TiO (P-62m) | r²SCAN+U | Ti root mean square displacement (1D RMSD) at 298 K 0.054 Å | O root mean square displacement (1D RMSD) at 298 K 0.062 Å